Calculated properties

Task: estimate the rev-vdW-DF2 result for a (001)-oriented BaMgS2 surface (Pnma) (13.8 Å thick layer) (remark: doubtful: the cell's symmetry or starting geometry may have kept it from a lower structure).
Answer: ionisation energy 5.8 eV

Task: estimate the r2SCAN+D3(BJ)-ATM result for a (110)-oriented vacancy-ordered double perovskite Rb2PdBr6 surface (10.9 Å thick layer).
Answer: ionisation energy 6.6 eV

Task: estimate the DFT-PBEsol result for a (11-20)-oriented BaZrPd2Sb2 surface (P-3m1) (4.6 Å thick layer).
Answer: ionisation energy 4.0 eV

Task: estimate the HSE12s result for a (100)-oriented CsMgBi surface (P4/nmm) (10.0 Å thick layer).
Answer: ionisation energy 3.3 eV